{"compound": "β-Ga2O3", "space_group": "C2/m", "system": "vacancy on Ga's site, octahedral Ga site, charge -3", "method": "HSE06 (partly with r²SCAN force constants) + T-matrix", "remark": "not checked against measurements; the defect's scattering is probably a little low; a charged defect's resonance can depend on the cell's size; a lower structure may have been missed; this charge state may not be the stable one", "frequency of the lowest phonon-scattering resonance, sharp or broad, determined from scattering phase shifts [THz]": 3.2}
{"compound": "elemental silicon", "system": "Br_Si center, charge state +2, 1 unpaired electron", "method": "r²SCAN + T-matrix", "remark": "not checked against measurements; leaves out scattering by the defect's spin or reorientation; rough, as an atom is too loosely held to be harmonic", "frequency of the lowest phonon-scattering resonance, sharp or broad, determined from scattering phase shifts [THz]": 1.7}
{"compound": "boron nitride", "space_group": "F-43m", "system": "V_N, net charge +1 e", "method": "HSE06 (partly with r²SCAN force constants) + T-matrix", "remark": "not checked against measurements; the defect's scattering is probably a little low; a charged defect's resonance can depend on the cell's size; from a small supercell, whose images affect the defect strongly; a lower structure may have been missed; this charge state may not be the stable one", "frequency of the lowest phonon-scattering resonance, sharp or broad, determined from scattering phase shifts [THz]": 12}
{"compound": "wurtzite AlN", "space_group": "P63mc", "system": "C on N's site, charge +5, C relaxed off the site, like an interstitial beside a vacancy", "method": "PBEsol (partly with r²SCAN force constants) + T-matrix", "remark": "not checked against measurements; the defect's scattering is probably a little low; a charged defect's resonance can depend on the cell's size", "frequency of the lowest phonon-scattering resonance, sharp or broad, determined from scattering phase shifts [THz]": 4.7}